DFT results

formula	symmetry	system	functional	result
AsGa4NP2	Cm	-	TM	computed energy gap between occupied and unoccupied states 0.000 eV
Cd2SeTe	P-4m2	-	bond-order (force field)	volume 31 Å³/atom
Au2Nb2V	I4/mmm	Ti_V, 1 in 5	HISS	average DOS within approximately ±0.4 eV of the Fermi level 0.509 states/eV per atom
ε-InSe	-	Be_Se (site 2 of 2), 1 in 16	optB86b-vdW	computed energy gap between occupied and unoccupied states 0.000 eV